Computed values

[a fit to the RPA's screening (on r2SCAN's bands)] BeAl2S4 (space group Fd-3m): inverse screening length = 1.33 Å⁻¹
[a fit to the RPA's screening (on r2SCAN's bands)] TlSe-type TlInSe2: inverse screening length = 1.19 Å⁻¹
[a fit to the RPA's screening (on r2SCAN's bands)] orthorhombic MgSiN2: inverse screening length = 1.39 Å⁻¹
[a fit to the RPA's screening (on r2SCAN's bands)] Rb2SbBrCl4 (space group C2): inverse screening length = 1.13 Å⁻¹